[ωB97M-V//r2SCAN+rVV10] SiH3(NiPr2) adsorbed on amorphous SiO2 with 4.1 OH per nm², coverage 0.69 per nm², intact (remark: the same calculation in r2SCAN+rVV10 missed its lab check; one small patch, and a learned potential made the glass; the surface is metastable, as it has a lower form; at best metastable, as a reacted form is lower in r2SCAN+rVV10): E_ads (negative for stable adsorption) = -0.86 eV